First-principles data

According to DFT-r2SCAN, Hf$_{25}$Ni$_{55}$Zr$_{20}$ glass (remark: a learned potential made the glass) has a Kubo-Greenwood resistivity at 300 K of 179 μΩ cm.

According to r2SCAN+rVV10, amorphous Sn$_{0.79}$Al$_{0.07}$In$_{0.07}$Zn$_{0.07}$O$_{1.86}$ (remark: a learned potential made the glass) has an electronic dielectric constant of 4.22 and a static dielectric constant of 15.1.

At the r2SCAN+rVV10 level, amorphous Al$_{0.43}$Ge$_{0.42}$Si$_{0.1}$Ga$_{0.05}$O$_{1.76}$ (remark: a learned potential made the glass) shows a Cahill-Pohl minimum thermal conductivity at 300 K of 1.0 W/(m K), a Cahill-Pohl minimum thermal conductivity at high temperature of 1.2 W/(m K), a longitudinal speed of sound of 5.58 km/s and a transverse speed of sound of 3.12 km/s.

At the r2SCAN with HSE06's shift level, amorphous La$_{0.41}$Hf$_{0.4}$Al$_{0.19}$O$_{1.7}$ (remark: a learned potential made the glass) shows a theoretical Tauc gap of 5.547 eV and a refractive index at 633 nm of 2.001.

At the r2SCAN+rVV10 level, amorphous Zr$_{0.84}$Y$_{0.16}$O$_{1.92}$ (remark: a learned potential made the glass) shows a harmonic heat capacity (100 K) of 0.176 J/(g K), a harmonic heat capacity (150 K) of 0.279 J/(g K), a harmonic heat capacity (200 K) of 0.359 J/(g K), a harmonic heat capacity (250 K) of 0.417 J/(g K), a harmonic heat capacity (300 K) of 0.458 J/(g K) and a harmonic heat capacity (400 K) of 0.510 J/(g K).

At the r2SCAN+rVV10 level, amorphous C85Si10H5 at 2.803 g/cm³ (remark: a learned potential made the glass) shows a pressure of 4.3 GPa.

At the r2SCAN with HSE06's shift level, amorphous Si$_{0.78}$Al$_{0.22}$O$_x$N$_y$ (N/(N+O) = 0.33) (remark: a learned potential made the glass) shows a theoretical Tauc gap of 5.427 eV and a refractive index at 633 nm of 1.703.

According to r2SCAN+rVV10, amorphous Al$_{0.69}$Si$_{0.31}$O$_{1.655}$ (remark: a learned potential made the glass) has an electronic dielectric constant of 2.62 and a static dielectric constant of 7.86.

At the r2SCAN+rVV10 level, amorphous Ge$_{14}$Se$_{13}$Te$_{73}$ (remark: a learned potential made the glass; this method failed its lab check; its conductivities tend to be low) shows a Allen-Feldman thermal conductivity at 300 K of 0.130 W/(m K) and a thermal diffusivity at 300 K of 0.113 mm²/s.

At the DFT-HSE06 level, Ge on Al's site in amorphous Al2SiO5 (remark: this method missed its lab check; a learned potential made the glass; HSE06 spreads holes too much in silica) shows a standard deviation over sites of the vertical level above valence band (charge 0 to +1) of 0.43 eV, a standard deviation over sites of the vertical level above valence band (charge 0 to -1) of 0.39 eV and a standard deviation over sites of the vertical level above valence band (charge -1 to 0) of 0.24 eV.

According to r2SCAN+rVV10, amorphous Ge$_{41}$S$_{59}$ (remark: a learned potential made the glass; this method failed its lab check; its conductivities tend to be low) has a Allen-Feldman thermal conductivity (600 K) of 0.234 W/(m K).

According to r2SCAN+rVV10, amorphous As$_{29}$Se$_{53}$Te$_{18}$ (remark: a learned potential made the glass) has a mean Born charge (As) of 1.80 e, a mean Born charge (Se) of -1.14 e and a mean Born charge (Te) of 0.51 e.